Calculated properties

[r2SCAN+rVV10] α-cristobalite SiO₂(101) terminated by 4.9 non-geminal single silanol groups per nm², reaction O-H* + Co(acac)3 → O-Co(acac)2* + Hacac (first ligand exchange), periodic surface cell, 1.63 nm²: ZPE(adsorbed state before reaction) − ZPE(separated reactants) = -0.01 eV, zero-point vibrational energy (ZPVE) correction to the reaction energy between separated reactants and separated products = -0.03 eV
[HISS] wurtzite GaN, Ta interstitial defect, N↑ − N↓ equivalent to 1 μB at q = +4 and 0 μB at q = +3, higher-lying local minimum at q = +3 (remark: the same atoms are lower as another defect; an unsure charge correction; such values missed their lab check): 0 K emission peak width (FWHM) for capture of a CBM electron by the +4 charge state = 0.32 eV
[r2SCAN+rVV10] freestanding (101)-oriented rutile SnO₂ (P42/mnm) film 3 cation layers thick, adsorbate-free (remark: not checked against measurements): average Bader charge on the cations of cation plane 1, counting inwards from the surface (mean of the two sides) = 2.47 e, average Bader charge on the cations of cation plane 2, counting inwards from the surface (mean of the two sides) = 2.59 e
[rev-vdW-DF2] bare Cu(111), band of the rock of CH3 bonded to Si (mixed with the antisymmetric Si-C stretch of CH3 bonded to Si; the 2nd highest in wavenumber of 3 such; 2 modes per cell) at the reacting site after the step SiMe3(NMe2) → SiMe3* + NMe2*, 0.9 nm² cell (remark: not checked against measurements; the product may have lower forms): infrared band strength per cell for out-of-plane polarisation = 0.2 km/mol
[r2SCAN on r2SCAN+rVV10 geometries] hydroxylated hexagonal La₂O₃(0001) (10.0 OH/nm²), Cl atom (bonded to Hf, and to La of the surface) of intact adsorbed HfCl4, areal coverage of 0.83 per square nanometer (remark: one of several forms of this termination; the surface is metastable, as it has a lower form; a bond of the surface opens): ground-state q_Bader(Cl) = -0.72 e
[transition-state theory on r2SCAN+rVV10] bare m-HfO₂(1̄11) surface, ligand transfer O* + BBr3 → O-BBr2* + Br*, which hands Br to a top Hf atom (originally bonded to 6 O), 1.31 nm^2 surface supercell (remark: not checked against measurements; a higher saddle may lie on the way; the saddle covers only a later part of the step): log10 of the rate constant (s⁻¹) from the adsorbed state at 150 °C = 9.3, log10 of the rate constant (s⁻¹) from the adsorbed state at 250 °C = 9.9, log10 of the rate constant (s⁻¹) from the adsorbed state at 350 °C = 10.4
[HSE06-D3(BJ)//r2SCAN+rVV10] Si(110), with one H on each top Si atom, etch step (*Si)(*SiH)2SiH + Cl2(g) → (*Si)(*SiH)SiHCl + *SiHCl (Cl2 breaking the Si-Si chain bond), 1.25 nm² cell (remark: its k-points omit Γ, so the gap may be too wide): theoretical gap between the highest occupied and lowest unoccupied levels of the thin slab before reaction, including surface states = 2.51 eV, slab valence band maximum (VBM) including surface states, relative to vacuum, before reaction = -5.55 eV, E_LUMO − E_vac of the slab before reaction = -3.04 eV, theoretical thin-slab band gap including surface states after the reaction step and removal of any gaseous product = 2.47 eV, highest occupied energy level of the slab relative to vacuum after the reaction step and removal of any gaseous product = -5.79 eV, position of the slab's lowest empty electronic level after the step and loss of any gaseous product (vacuum level set to zero) = -3.32 eV
[r2SCAN on rescaled PBEsol geometries] Co in P6₃/mmc, no. 194, unsupported (0001) film with a thickness of 3.96 nm, made, number of atomic layers: 20, T: 300 K, transport axis: [112̄0] (remark: not checked against measurements): ballistic conductance per unit width = 53.5 G₀/nm, ballistic conductance per unit cross-sectional area = 1.04 ×10¹⁵ S/m², ratio of ballistic conductance per cross-sectional area to that of the bulk = 0.977, conductivity relative to bulk at the same constant relaxation time = 1.01, majority-spin fraction of the ballistic conductance = 53 %
[HSE] alpha-Al₂O₃ in R3̄c, no. 167, N–Ge complex (N_O–Ge_Al), charge -1, spin 1/2, about C1 symmetry, nucleus: O with 3 Al at 1.81 to 1.94 Å and 1 Ge at 2.20 Å, 2.2 Å from the atom with the most spin (remark: this charge is never the stable one): p-orbital spin population in the atom's PAW sphere = 0.038 electrons
[HSE] interstitial O atom in the vicinity of the a-HfO₂/a-InGaZnO₄ interface, 0.0 Å into a-HfO₂ from interface 1, q = +2: 2 O neighbours, q = -2: 1 Ga + 1 Hf + 1 Zn neighbours (remark: one site in one model; the defect moves or rebonds away from this site): net spin polarization N↑ − N↓ in charge state 0 = 0.00 Bohr magnetons, minimum bond length at the O atom (O–O bond), charge state 0 = 1.437 Å, IAO atomic charge of O for the defect in charge state 0 = -0.58 e
[r²SCAN] amorphous In-Ga-O with In:Ga = 3:1, O atom (bonded to 4 In; 3.44 Å from the defect) at an O vacancy (charge 0; the missing O was bonded to 4 In; nearest metals In at 1.7 Å, In at 2.3 Å, In at 2.6 Å, In at 2.7 Å and Ga at 2.9 Å) (remark: not checked against measurements; a learned potential made the glass; it may ionize in a larger cell; with the core hole its sign may differ): initial-state O 1s core-level shift (CLS) from the mean O binding energy in the defect-free film = 0.07 eV, initial-state chemical shift of the O 1s XPS binding energy from the same atom's defect-free value = -0.06 eV
[r2SCAN ΔSCF on r2SCAN+rVV10 geometries] clean C54-TiSi₂(001), O atom (in C6O5W; bonded to C; O-C 1.14 Å) of reacted W(CO)6 (split into C6O5W (on Si and Ti) and O (on Si and Ti)), areal coverage of 0.64 per square nanometer (remark: its lab check passed, but had no case like this; the thin slab distorts; the surface is metastable, as it has a lower form; other products may be lower): O 1s core-level binding energy relative to EF (calibrated against one experimental peak) = 533.33 eV
[HSE06 on r2SCAN geometries] amorphous Ga-Zn-O with Ga:Zn = 1:2, O atom (bonded to 1 Ga and 3 Zn; 3.42 Å from the defect) at an O vacancy (charge 0; the missing O was bonded to 1 Ga and 2 Zn; nearest metals Ga at 1.5 Å, Zn at 1.5 Å, Zn at 2.1 Å, Ga at 3.2 Å and Zn at 3.4 Å) (remark: such values missed their lab check; a learned potential made the glass): ¹⁷O quadrupolar coupling constant C_Q = 1.44 MHz
[TASK] interstitial Cu atom in the vicinity of the a-SiO₂/a-InGaZnO₄ interface, on the a-InGaZnO₄ side, 0.2 Å from interface 2, bonds to O: 4 at charge +3, 2 at charge +1 (remark: one site in one model; not converged with the cell's size): (+2/+1) charge transition level above the a-InGaZnO₄ VBM = 1.31 eV
[HSE06 on r2SCAN+rVV10 geometries] antipolar orthorhombic (Pbca) ZrO2 with La on 9.38% of the cation sites and V on 9.38% of the cation sites, stress-free, one quasi-random Zr26La3V3O64 cell (remark: not checked against measurements): theoretical bandgap (counting any defect levels) = 2.8 eV
[HSE] Ge vacancy near the interface of pseudomorphic Si on Si0.75Ge0.25(001), 2.1 Å into the Si₀.₇₅Ge₀.₂₅ from interface 1, site bonded to 4 Si (remark: one site in one model; a nearby site is lower; a lower state of another sort isn't counted; this method missed its lab check): U_eff (q = +1) = 0.19 eV, U_eff (q = 0) = 0.44 eV, U_eff (q = -1) = 0.16 eV
[HISS] Si dangling bond (backed by two O and one Si) with As in place of the Si near the interface of SiO2 on Si(001) (model 2), at a depth of 0.9 Å in amorphous SiO₂ from interface 1 (remark: one site in one model; shallow levels aren't counted): stable defect charge state q from VBM to CBM of Si = 0.00 e
[HSE06 on r2SCAN geometries] amorphous InGaZnO4 of low density (5.24 g/cm³), Zn atom (neighbours O at 1.96, 2.05, 2.06 and 2.07 Å; nearest metal In at 3.10 Å; 2.22 Å from the defect) at an O vacancy with one H 2.5 Å away (charge 0; as H on metal; the missing O was bonded to 1 In, 1 Ga and 1 Zn; the metals nearest to the vacant site are In at 2.0 Å, Zn at 2.2 Å, In at 2.6 Å, Ga at 3.1 Å and Zn at 3.1 Å) (remark: not checked against measurements; a learned potential made the glass; the isotropic part lacks core polarization; this form is never the stable one in HSE06): a_iso(⁶⁷Zn) = 28.6 MHz, smallest-magnitude principal component of the zinc-67 hyperfine interaction = 23.8 MHz, ⁶⁷Zn HFC tensor principal value of intermediate magnitude = 24.3 MHz, ⁶⁷Zn hyperfine coupling Azz (largest-magnitude principal value) = 37.9 MHz
[r2SCAN with HSE06 band edges] anosovite-type Ta₃N₅, substitutional vanadium on the Ta site, site 8f (6 × N, mean bond length 2.09 Å) (remark: such peaks were too low in GaN; this method missed its lab check on levels): PL peak position for radiative electron capture by the +4 charge state = 0.75 eV
[r2SCAN on HSE06 geometries] wurtzite AlN, vacancy–S complex (V_Al–S_N), charge 0, spin 1, about Cs symmetry, nucleus: N with 3 Al at 1.88 to 1.89 Å, with the most spin, mean of 2 alike (remark: in a test radical the isotropic part was over 25% off the all-electron value): isotropic hyperfine parameter A_iso of ¹⁴N = 26.2 MHz, ¹⁴N dipolar HFCC A_dip (A∥ = A_iso + 2A_dip) = 18.5 MHz
[r²SCAN] amorphous Ga-Zn-O with Ga:Zn = 2:1, Zn atom (bonded to 4 O at 1.86 to 2.14 Å), quenched sample no. 7, free of defects (remark: such values missed their lab check; a learned potential made the glass): ⁶⁷Zn NQCC (C_Q) = -26.6 MHz, electric-field-gradient (EFG) asymmetry η = 0.65
[r2SCAN on r2SCAN+rVV10 geometries] Ir(111) (clean surface), surface Ir atom (bonded to H and 9 Ir, and to C of the adsorbate; 0.3 Å above the adsorbate-free surface's top heavy atom) beside the adsorbed product of the step C5H5* → C5H4* + H* (earlier: Cp is adsorbed alone), areal coverage of 0.98 per square nanometer (remark: the product may have lower forms): ground-state q_Bader(Ir) = 0.12 e, Ir Bader charge (core-hole state, incl. hole charge) = -0.04 e
[r²SCAN] In-Ga-Zn oxide (amorphous, 1:3:2 metal atomic ratio), O atom (bonded to 2 In and 1 Ga; 3.05 Å from the defect) at an O vacancy (charge 0; the missing O was bonded to 2 In, 1 Ga and 1 Zn; nearest metals In at 1.8 Å, Zn at 1.9 Å, In at 2.3 Å, Zn at 3.2 Å and Ga at 3.2 Å) (remark: not checked against measurements; a learned potential made the glass; includes a lasting rearrangement of the glass; with the core hole its sign may differ): initial-state O 1s core-level shift (CLS) from the mean O binding energy in the defect-free film = 0.08 eV, initial-state chemical shift of the O 1s XPS binding energy from the same atom's defect-free value = 0.06 eV
[binary-encounter-Bethe (BEB) theory on G0W0 levels//ωB97X-D3(BJ)] gaseous RhO2, name: rhodium dioxide (remark: not checked against measurements): peak total electron-impact ionisation cross-section = 8.14 Å², incident electron energy at maximum ionization cross section = 92 eV